[r2SCAN+rVV10] Cr1 P1 S3 Te1 (C2/m, no. 12), freestanding sheet, 2L: magnetic moment = 0.50 μB/atom
[r²SCAN] Fe1 Ni8 Pt2 (100) surface (C2/m, no. 12), 18.5 Å thin film: magnetic moment = 0.90 μB/atom